Computed values

Q: What does r²SCAN with HSE06 band edges give for amorphous SiO2 with a Pt3Ti metal gate (remark: a learned potential made the glass; doubtful)?
A: The hole Schottky barrier is 4.59 eV.

Task: estimate the r²SCAN+rVV10 result for orthorhombic Ni2Si(001)/cubic MgO(100).
Answer: shortest interfacial contact distance 2.02 Å and interface dipole 1.77 eV

Q: What does r²SCAN+rVV10 with HSE06 band edges give for hexagonal CaP(10-10) grown on orthorhombic SiSe2(110)?
A: The Ev(CaP) - Ev(SiSe2) is 1.96 eV and the Ec(CaP) - Ec(SiSe2) is 0.331 eV.

Task: estimate the r²SCAN+rVV10 with HSE06 band edges result for monoclinic BiO2(100) grown on hexagonal MoSe2(0001).
Answer: Ev(BiO2) - Ev(MoSe2) -0.889 eV and Ec(BiO2) - Ec(MoSe2) 0.0192 eV

Task: estimate the r²SCAN result for ScO2 (#12).
Answer: magnetic moment 0.0 Bohr magnetons per atom

Q: What does r²SCAN+rVV10 give for cubic CdTe(110)/cubic Na3OCl(100)?
A: The ideal work of separation (W_sep) is 0.734 J m-2, the shortest interfacial contact distance is 2.18 Å and the interface dipole is 1.51 eV.

Task: estimate the r²SCAN+rVV10 result for Pnma Ni2Si(001) on Pnma TiSi(110).
Answer: ideal work of separation (W_sep) 3.78 J m-2, shortest interfacial contact distance 2.19 Å and work function of Ni2Si minus that of TiSi 0.639 eV

Task: estimate the r²SCAN+rVV10 result for cubic TiN(100)/cubic BeTe(100).
Answer: shortest interfacial contact distance 1.62 Å and interface dipole -1.75 eV

Task: estimate the r²SCAN+rVV10 with HSE06 band edges result for Fd-3m LiGa(111) on P-3m1 Sm2O2S(0001) (remark: this method failed a lab check: a barrier's change between two metals on one substrate; 4f levels left out).
Answer: electron Schottky barrier 0.629 eV and hole Schottky barrier 3.30 eV

Q: What does r²SCAN+rVV10 give for Pm-3m TbHg(100) on Pm-3m PbTiO3(100) (remark: this method failed a lab check: work of separation)?
A: The ideal work of separation (W_sep) is 3.58 J m-2.

Task: estimate the r²SCAN+rVV10 with HSE06 band edges result for rhombohedral Al2O3(11-23) grown on tetragonal Ba4As2O(001).
Answer: Ev(Al2O3) - Ev(Ba4As2O) -3.96 eV and Ec(Al2O3) - Ec(Ba4As2O) 3.11 eV

Task: estimate the r²SCAN result for Au in Ni at 800 K.
Answer: free energy of grain boundary segregation -0.580 eV, ΔE_seg (deepest site) -0.970 eV and solute relaxation volume 7.64 Å3